Computed values

compound & case & theory & remark & result \\
\hline
amorphous Si3N4 with 4.3 NH2 and 4.3 NH per nm² & inhibitor layer of phenol (bound by phenol → C6H5O* + H*, opening a bond of the surface), 1.16 nm² cell & r²SCAN+rVV10 & this method missed its lab check on layers' densities and losses; one patch of a glass that a learned potential made; sensitive to the site; the slab has a lower form & coverage-dependent reaction energy per added molecule (0 to 0.9 molecules per nm²) -1.89 eV; coverage-dependent reaction energy per added molecule (0.9 to 1.7 molecules per nm²) -1.81 eV; coverage-dependent reaction energy per added molecule (1.7 to 2.6 molecules per nm²) -1.15 eV \\
bare Ru(0001) & ordered monolayer of the phosphonic acid C11H25O3P (R-PO(OH)2 → RPO3H* + ½ H2, R = undecyl) & BEEF-vdW on rev-vdW-DF2 geometries & not checked against measurements; a small difference, which magnifies errors & reaction energy ΔEr per molecule inserted into the monolayer (from 3.17 to 3.97 molecules/nm², negative if downhill) -2.8 eV; reaction energy ΔEr per molecule inserted into the monolayer (from 3.97 to 4.54 molecules/nm², negative if downhill) -1.2 eV \\
amorphous HfO2 with 6.7 OH per nm² & inhibitor layer of methanesulfonic acid (bound by MeSO3H + OH* → CH3SO3* + H2O), 1.19 nm² cell & r²SCAN+rVV10 & this method missed its lab check on layers' densities and losses; one patch of a glass that a learned potential made & coverage-dependent reaction energy per added molecule (0 to 0.8 molecules per nm²) -1.36 eV; coverage-dependent reaction energy per added molecule (0.8 to 1.7 molecules per nm²) -1.14 eV; coverage-dependent reaction energy per added molecule (1.7 to 2.5 molecules per nm²) -1.19 eV; coverage-dependent reaction energy per added molecule (2.5 to 3.3 molecules per nm²) -0.87 eV; coverage-dependent reaction energy per added molecule (3.3 to 4.2 molecules per nm²) -0.42 eV; coverage-dependent reaction energy per added molecule (4.2 to 5 molecules per nm²) 0.07 eV \\
bare copper(111) & inhibitor layer of 1-octanethiol (bound by OctSH → C8H17S* + ½ H2), 1.48 nm² surface unit cell & optB88-vdW//r²SCAN+rVV10 & r2SCAN+rVV10 missed its lab check on layers' densities and losses & coverage-dependent reaction energy per added molecule (0 to 0.7 molecules per nm²) -1.74 eV; coverage-dependent reaction energy per added molecule (0.7 to 1.3 molecules per nm²) -1.98 eV; coverage-dependent reaction energy per added molecule (1.3 to 2 molecules per nm²) -1.97 eV; coverage-dependent reaction energy per added molecule (2 to 2.7 molecules per nm²) -1.61 eV; coverage-dependent reaction energy per added molecule (2.7 to 3.4 molecules per nm²) -1.86 eV; coverage-dependent reaction energy per added molecule (3.4 to 4 molecules per nm²) -2.25 eV \\
adsorbate-free Cu2O(111) & ordered monolayer of the carboxylic acid C13H23F3O2 (R-COOH → RCOO* + H*, R = 12,12,12-trifluorododecyl, H* on a surface anion) & r²SCAN+rVV10 on rev-vdW-DF2 geometries & not checked against measurements; a non-stoichiometric surface may be more stable; a small difference, which magnifies errors; at one density or more, protons moved, so the layer isn't quite the equation's product; at one density or more, includes a rearrangement of the surface & reaction energy ΔEr per molecule inserted into the monolayer (from 2.15 to 3.23 molecules/nm², negative if downhill) -3.0 eV \\
bare Mo(110) & inhibitor layer of phenylphosphonic acid (bound by PhPO3H2 → PC6H6O3* + ½ H2), 1.54 nm² cell & RPBE//r²SCAN+rVV10 & r2SCAN+rVV10 missed its lab check on layers' densities and losses & coverage-dependent reaction energy per added molecule (0 to 0.7 molecules per nm²) -2.52 eV; coverage-dependent reaction energy per added molecule (0.7 to 1.3 molecules per nm²) -2.26 eV; coverage-dependent reaction energy per added molecule (1.3 to 2 molecules per nm²) -2.45 eV; coverage-dependent reaction energy per added molecule (2 to 2.6 molecules per nm²) 1.08 eV \\
amorphous SiO2 with 4.1 OH/nm² & inhibitor layer of 2,2,6,6-tetramethyl-3,5-heptanedione (enol) (bound by Hthd + OH* → C11H19O2* + H2O), 1.45 nm² surface unit cell & rev-vdW-DF2//r²SCAN+rVV10 & r2SCAN+rVV10 missed its lab check on layers' densities and losses; one patch of a glass that a learned potential made; the full layer is unfavourable at 200 °C and 100 Pa; the slab has a lower form & coverage-dependent reaction energy per added molecule (0.7 to 1.4 molecules per nm²) 0.31 eV; coverage-dependent reaction energy per added molecule (1.4 to 2.1 molecules per nm²) 1.59 eV \\
amorphous Al2O3 with 7.2 OH/nm² & inhibitor layer of pyridine (bound by pyridine → pyridine*), 1.11 nm² surface unit cell & r²SCAN+rVV10 & this method missed its lab check on layers' densities and losses; one more molecule would fit; one patch of a glass that a learned potential made; the slab has a lower form & coverage-dependent reaction energy per added molecule (0 to 0.9 molecules per nm²) -1.46 eV; coverage-dependent reaction energy per added molecule (0.9 to 1.8 molecules per nm²) -0.91 eV \\
bare tungsten(110) & inhibitor layer of aniline (bound by aniline → C6H6N* + ½ H2), 1.48 nm² surface unit cell & optB88-vdW//r²SCAN+rVV10 & r2SCAN+rVV10 missed its lab check on layers' densities and losses & coverage-dependent reaction energy per added molecule (0 to 0.7 molecules per nm²) -2.39 eV; coverage-dependent reaction energy per added molecule (0.7 to 1.3 molecules per nm²) -2.59 eV \\
hydroxylated rutile SnO2(110), with 4.7 terminal OH and 4.7 bridging OH per nm² & inhibitor layer of (dimethylamino)trimethylsilane (bound by SiMe3(NMe2) + H* → SiC3H9* + C2H7N), 1.29 nm² surface unit cell & optB88-vdW//r²SCAN+rVV10 & r2SCAN+rVV10 missed its lab check on layers' densities and losses; this layer may not form & coverage-dependent reaction energy per added molecule (0 to 0.8 molecules per nm²) -0.83 eV; coverage-dependent reaction energy per added molecule (0.8 to 1.6 molecules per nm²) -0.92 eV; coverage-dependent reaction energy per added molecule (1.6 to 2.3 molecules per nm²) -1.05 eV; coverage-dependent reaction energy per added molecule (2.3 to 3.1 molecules per nm²) 0.39 eV \\
bare NiSi(010), in the setting Pnma, whose b is the shortest axis & inhibitor layer of butanethiol (bound by BuSH → C4H9S* + H*), 1.13 nm² cell & RPBE//r²SCAN+rVV10 & r2SCAN+rVV10 missed its lab check on layers' densities and losses; the slab has a lower form & coverage-dependent reaction energy per added molecule (0 to 0.9 molecules per nm²) -1.03 eV; coverage-dependent reaction energy per added molecule (0.9 to 1.8 molecules per nm²) -0.98 eV; coverage-dependent reaction energy per added molecule (1.8 to 2.7 molecules per nm²) 0.09 eV; coverage-dependent reaction energy per added molecule (2.7 to 3.5 molecules per nm²) -0.12 eV; coverage-dependent reaction energy per added molecule (3.5 to 4.4 molecules per nm²) 0.19 eV; coverage-dependent reaction energy per added molecule (4.4 to 5.3 molecules per nm²) 1.37 eV \\
TiN(100) (clean surface) & inhibitor layer of HCOOH (bound by HCOOH → CHO2* + ½ H2), 1.78 nm² surface unit cell & optB88-vdW//r²SCAN+rVV10 & r2SCAN+rVV10 missed its lab check on layers' densities and losses; its electronic state is in doubt & coverage-dependent reaction energy per added molecule (0 to 0.6 molecules per nm²) -2.39 eV; coverage-dependent reaction energy per added molecule (0.6 to 1.1 molecules per nm²) -2.39 eV; coverage-dependent reaction energy per added molecule (1.1 to 1.7 molecules per nm²) -2.41 eV; coverage-dependent reaction energy per added molecule (1.7 to 2.2 molecules per nm²) -2.38 eV; coverage-dependent reaction energy per added molecule (2.2 to 3.4 molecules per nm²) -2.38 eV; coverage-dependent reaction energy per added molecule (3.4 to 3.9 molecules per nm²) -2.35 eV \\
amorphous Ta2O5 with 4.7 OH/nm² & inhibitor layer of aniline (bound by aniline + OH* → C6H6N* + H2O), 1.27 nm² surface unit cell & r²SCAN+rVV10 & this method missed its lab check on layers' densities and losses; one patch of a glass that a learned potential made; the slab has a lower form & coverage-dependent reaction energy per added molecule (0 to 0.8 molecules per nm²) 0.07 eV; coverage-dependent reaction energy per added molecule (0.8 to 1.6 molecules per nm²) 0.09 eV; coverage-dependent reaction energy per added molecule (1.6 to 2.4 molecules per nm²) 0.08 eV; coverage-dependent reaction energy per added molecule (2.4 to 3.1 molecules per nm²) 0.15 eV \\
unmodified ZrO2(-111) in the monoclinic phase & ordered monolayer of the carboxylic acid C9H18O2 (R-COOH → RCOO* + H*, R = octyl, H* on a surface anion) & optB88-vdW on rev-vdW-DF2 geometries & not checked against measurements; a small difference, which magnifies errors & reaction energy ΔEr per molecule inserted into the monolayer (from 2.25 to 4.51 molecules/nm², negative if downhill) -2.4 eV \\
(111) face of bare platinum & ordered monolayer of the thiol C12H26S (R-SH → RS* + ½ H2, R = dodecyl) & r²SCAN+rVV10 on rev-vdW-DF2 geometries & not checked against measurements; a small difference, which magnifies errors & reaction energy ΔEr per molecule inserted into the monolayer (from 3.75 to 4.28 molecules/nm², negative if downhill) -2.1 eV; reaction energy ΔEr per molecule inserted into the monolayer (from 4.28 to 5.00 molecules/nm², negative if downhill) -1.6 eV \\
(111) face of bare silver & ordered monolayer of the thiol C12H10S (R-SH → RS* + ½ H2, R = biphenyl-4-yl) & rev-vdW-DF2 & not checked against measurements; without the metal adatoms that real thiolates bind; a small difference, which magnifies errors & reaction energy ΔEr per molecule inserted into the monolayer (from 3.47 to 3.97 molecules/nm², negative if downhill) -1.1 eV; reaction energy ΔEr per molecule inserted into the monolayer (from 3.97 to 4.63 molecules/nm², negative if downhill) -1.1 eV \\